With HISS, we obtain for a (11-20)-oriented surface of CdCo2F6 (cadmium cobalt fluoride) in P-31m, #162 (10.3 Å thick film) an ionisation energy of 8.9 eV.

With vdW-DF-C09, we obtain for a two-dimensional (2D) nanosheet of AlIn2Se3 (aluminum indium selenide) in P1, #1 (2-layer-thick film) an ionisation energy of 5.6 eV.

With HISS, we obtain for a (001) film of LaBiO4 (about 10 Å thick (on the ordered crystal's own axes), with S for the outermost O) an ionisation energy of 7.0 eV.

Calculations on the (100) KMoPO5Cl surface in P4/nmm, #129 (6.4 Å thick film) with HSE yield an ionisation energy of 6.2 eV.

Calculations on a (100)-oriented surface of Rb2AgCl7 (rubidium silver chloride) in C2/m, #12 (10.0 Å thick film) with GGA-PBEsol yield an ionisation energy of 6.1 eV.

Calculations on a sheet of WSTe with r²SCAN+D3(BJ) yield an ionisation energy of 5.1 eV.

With HISS, we obtain for the (11-20) Hg3ZnSe2Te2 surface in R3m, #160 (8.8 Å thick film) an ionisation energy of 5.9 eV.

With rev-vdW-DF2, we obtain for a sheet of In3Ga3Se4Te2 in Cm (2 layers) (remark: doubtful) an ionisation energy of 5.4 eV.